Calculated properties

| crystal | symmetry | system | method | remark | result |
|---|---|---|---|---|---|
| In3NPSb | Cm | neutral vacant In site (site 6 of 6), supercell of 36 atoms | HSE06 | - | density of electronic states g(E) within roughly 0.4 eV on either side of the Fermi level 0.173 states/eV per atom |
| Cr4BiSe8 | R-3m | neutral Cr vacancy (site 1 of 2), 26-atom cell | PBEsol | - | density of electronic states g(E) within roughly 0.4 eV on either side of the Fermi level 0.455 states/eV per atom; spin polarisation in the vicinity of the Fermi level 71.53 %; M_tot per cell 16.35 μB; largest local spin magnetic moment μ_spin 2.780 μB |
| TiNb2Mo4Al | R-3m | neutral Al antisite on the Mo site (14-fold site), supercell of 32 atoms | PBEsol | - | density of electronic states g(E) within roughly 0.4 eV on either side of the Fermi level 0.964 states/eV per atom |
| Hf4NbMoC6 | Amm2 | - | PBEsol | - | density of electronic states g(E) within roughly 0.4 eV on either side of the Fermi level 0.423 states/eV per atom |
| Hf4ZnInC2 | P-6m2 | Ge incorporated on the In sublattice, 1/4 substitution | r2SCAN | - | density of electronic states g(E) within roughly 0.4 eV on either side of the Fermi level 0.421 states/eV per atom |
| Ca2RhNi3Sb4 | P-4m2 | neutral Sb antisite on the Ca site, supercell of 30 atoms | HSE12 | - | density of electronic states g(E) within roughly 0.4 eV on either side of the Fermi level 0.362 states/eV per atom |
| Hf2NbS3Te3 | P3m1 | Bi substituting for Nb, 1 in 4 | optB88-vdW | - | density of electronic states g(E) within roughly 0.4 eV on either side of the Fermi level 0.355 states/eV per atom |
| InB5P3As3 | Cm | - | vdW-DF | - | density of electronic states g(E) within roughly 0.4 eV on either side of the Fermi level 0.112 states/eV per atom |
| δ-Pd2Al3 | - | - | r²SCAN+rVV10 | - | density of electronic states g(E) within roughly 0.4 eV on either side of the Fermi level 0.223 states/eV per atom |
| Y4Sb3S | Cmmm | - | HSE06 | - | density of electronic states g(E) within roughly 0.4 eV on either side of the Fermi level 0.232 states/eV per atom |
| VPd5Au2 | I4/mmm | neutral H interstitial, 32-atom cell | PBEsol | doubtful: it relaxed to a cell whose proportions differ from the given one's by over 8% | density of electronic states g(E) within roughly 0.4 eV on either side of the Fermi level 0.802 states/eV per atom; M_tot per cell 0.059 μB; largest local spin magnetic moment μ_spin 0.709 μB |
| Sn2Si6C7Ge | R3m | neutral vacant C site (site 6 of 7), supercell of 48 atoms | PBEsol | - | density of electronic states g(E) within roughly 0.4 eV on either side of the Fermi level 0.152 states/eV per atom |
| RuIr7 | Fm-3m | - | PBEsol | - | density of electronic states g(E) within roughly 0.4 eV on either side of the Fermi level 0.935 states/eV per atom |
| ScSnO2 | R-3m | - | LDA | - | density of electronic states g(E) within roughly 0.4 eV on either side of the Fermi level 0.122 states/eV per atom |
| BaRh6Ge4 | P-6m2 | - | HSE06 | - | density of electronic states g(E) within roughly 0.4 eV on either side of the Fermi level 0.291 states/eV per atom |
| Ba3Au | Cmcm | neutral vacant Ba site (14-fold site), supercell of 24 atoms | r2SCAN | - | density of electronic states g(E) within roughly 0.4 eV on either side of the Fermi level 1.191 states/eV per atom |
| BaNb7O9 | P4/mmm | - | optB86b-vdW | - | density of electronic states g(E) within roughly 0.4 eV on either side of the Fermi level 0.292 states/eV per atom |
| YSc3Al4 | Im-3m | - | r2SCAN | - | density of electronic states g(E) within roughly 0.4 eV on either side of the Fermi level 0.454 states/eV per atom; modulus of rigidity (Hill average) 43.20 GPa; E_Hill 108.7 GPa; excess enthalpy over a mechanical mixture of Pm-3m YAl and Pm-3m ScAl 31.05 meV/atom; Hill-averaged Poisson ratio 0.258 |
| Hf2Ge | I4/mcm | Si incorporated on the Ge sublattice, 1/8 substitution | PBEsol+SOC | - | density of electronic states g(E) within roughly 0.4 eV on either side of the Fermi level 0.454 states/eV per atom |
| La2Pd3AuP4 | P-4m2 | neutral P antisite on the Au site, supercell of 40 atoms | r2SCAN | - | density of electronic states g(E) within roughly 0.4 eV on either side of the Fermi level 0.337 states/eV per atom |
| Ba3RuCu2O9 | P-3m1 | - | PBEsol | - | density of electronic states g(E) within roughly 0.4 eV on either side of the Fermi level 0.514 states/eV per atom; spin polarisation in the vicinity of the Fermi level 27.84 %; largest local spin magnetic moment μ_spin 0.616 μB |
| Ca2Ni4PAs3 | C222 | - | LDA | - | density of electronic states g(E) within roughly 0.4 eV on either side of the Fermi level 0.556 states/eV per atom |
| Cs2AgPbCl6 | I4/m | S substituting for Cl (site 1 of 2), 1 in 18 | PBEsol | - | density of electronic states g(E) within roughly 0.4 eV on either side of the Fermi level 0.296 states/eV per atom |
| A15 Nb3Si | Pm-3n | Mg substituting for Nb, 1 in 24 | OFR2 | - | density of electronic states g(E) within roughly 0.4 eV on either side of the Fermi level 0.910 states/eV per atom |
| Sc2Co3Al | R-3m | neutral Co antisite on the Al site, supercell of 24 atoms | PBEsol | - | density of electronic states g(E) within roughly 0.4 eV on either side of the Fermi level 1.167 states/eV per atom; spin polarisation in the vicinity of the Fermi level -15.41 %; M_tot per cell 2.817 μB; largest local spin magnetic moment μ_spin 0.616 μB |
| SrCaCuGe2Si | Fmmm | - | r²SCAN+D3(BJ) | - | density of electronic states g(E) within roughly 0.4 eV on either side of the Fermi level 0.207 states/eV per atom |
| CoAl2 | P4/mmm | Cd incorporated on the Al sublattice, 1/16 substitution | r2SCAN | - | density of electronic states g(E) within roughly 0.4 eV on either side of the Fermi level 0.392 states/eV per atom |
| PtPd3Te8 | C2/m | Br incorporated on the Te sublattice (site 2 of 3), 1/24 substitution | HSE06 | - | density of electronic states g(E) within roughly 0.4 eV on either side of the Fermi level 0.359 states/eV per atom |
| Zr4VCN4 | P1 | neutral vacant N site (site 4 of 4), supercell of 30 atoms | r²SCAN+D3(BJ)-ATM+SOC | - | density of electronic states g(E) within roughly 0.4 eV on either side of the Fermi level 0.408 states/eV per atom |
| Y4SiAsS2 | P2/m | - | HSE06 | doubtful | density of electronic states g(E) within roughly 0.4 eV on either side of the Fermi level 0.185 states/eV per atom |
| Cu5NiSb2 | I4/mmm | - | PBEsol | - | density of electronic states g(E) within roughly 0.4 eV on either side of the Fermi level 0.381 states/eV per atom; excess enthalpy over a mechanical mixture of Pm-3m Ni3Sb and Pm-3m Cu3Sb 2.332 meV/atom |
| Sc2Co7NiAl2 | Pm | two solute atoms far from each other | HSE06 | - | density of electronic states g(E) within roughly 0.4 eV on either side of the Fermi level 0.338 states/eV per atom; spin polarisation in the vicinity of the Fermi level -5.91 %; M_tot per cell 25.36 μB; largest local spin magnetic moment μ_spin 2.020 μB |